With r²SCAN+rVV10, we obtain for monoclinic Sn₂Se₃S (No. 6) (at 300 K) a cubic forces at classical thermal displacements percent of harmonic of 16, a four phonon percent of heat carrying phonons scattering of 4 and a tunnelling percent of conductivity of 2.

With DFT (r2SCAN), we obtain for rhabdophane-type lanthanum phosphate (at 300 K) a cubic forces at classical thermal displacements percent of harmonic of 13, a four phonon percent of heat carrying phonons scattering of 10 and a tunnelling percent of conductivity of 6.